Sc$_{4}$ZrN$_{4}$ (I4/m); r2SCAN; ρ$_{ph}$(300 K) along the best-conducting direction (r2SCAN, SOC-corrected where applicable): 23.52 micro-ohm cm
CaC2O2N2 (R3c); an optimally tuned hybrid; calculated band-gap energy: 6.42 eV
Ca3BiO6 (R-3), (10-11) surface; r2SCAN; electron work function: 4.64 eV
Fe$_{3}$Co$_{7}$ (C2/m), (510) surface plane; r2SCAN+rVV10; electron work function: 4.95 eV